First-principles data

1. α-cristobalite SiO$_2$(101) with a surface Si–CH$_3$ density of 4.9 nm⁻², C atom (in C4F6; bonded to 2 F and C) of reacted hexafluorobutadiene (turned into C5H3F6 (with CH3 from the slab, on Si)), adsorbate coverage of 0.61 per nm²: r2SCAN ΔSCF on r2SCAN+rVV10 geometries (remark: its lab check passed, but had no case like this; other products may be lower) C 1s BE (vs. E$_{vac}$ of the adsorbate-free surface, one-point calibration to experiment) 294.58 eV